Simulation summary

compound; symmetry; case; theory; result
AgBa4F10; R-3m, rhombohedral; -; r²SCAN shifted to the HSE06 gap; "n(0) 1.61; electronic dielectric constant 2.59; n at 589 nm 1.77; birefringence in the long-wavelength limit 0.051; birefringence at 589 nm 0.262; threshold energy for direct absorption of 1 per micrometer 1.98 eV"
CaMnN3; Cmcm; -; DFT (r2SCAN); formation energy -0.6 eV atom⁻¹
Ba2SbSn8; P-1, triclinic; -; DFT (r2SCAN); "Drude plasma energy ħΩ_p 3.49 eV; Fermi velocity v_F (rms) 5.86 ×10⁵ m/s; ρ_0λ product 26.0 ×10⁻¹⁶ Ω m²; ω_p,min 2.76 eV; largest principal plasma frequency 4.26 eV; ρλ along the most favorable axis 18.6 ×10⁻¹⁶ Ω m²"
Ba2In2Sb4Sr; C2/m, monoclinic; -; r²SCAN+rVV10; "absorptance averaged over the solar spectrum in the opaque limit 60 %; daylight transmittance of a 10 nm film 31 %; width of the hyperbolic region 0.00 eV; mean imaginary part of the interband dielectric function from 800 to 2500 nm 5.8"
ZrMnNi4; F-43m; -; DFT (r2SCAN); electronic density of states at the Fermi level N(E_F) 0.62 per eV per atom
Ba2NpS6U; P21/c, monoclinic; recoil-free γ-ray resonance absorption by neptunium-237; r²SCAN+rVV10; Np IS vs. NpAl2 14 mm/s
Ga3U; Pm-3m, cubic; -; DFT (r2SCAN); "absorptive part of the interband relative permittivity at 3 eV 14; absorptive part of the interband relative permittivity at 5 eV 11"
Ag8Te; I4/mmm, tetragonal; -; DFT (r2SCAN); "V_zz at the Te nucleus -17.4 ×10²¹ V/m²; electric field gradient asymmetry η at the tellurium nucleus 0.00"
TaCoB3; Cmcm; -; DFT (r2SCAN); ρλ along the worst axis 21.3 ×10⁻¹⁶ Ω m²
Np3PN6; Cmc21; -; DFT (r2SCAN); formation energy -1.4 eV atom⁻¹
AmO5SiTi; Cc, monoclinic; -; r²SCAN+U; "calculated direct band gap 0.45 eV; calculated band gap with SOC 0.38 eV"
Sc5Al; P4/mmm; -; DFT (r2SCAN); "real permittivity ε′ at 633 nm -1.4; imaginary permittivity ε″ at 633 nm 15"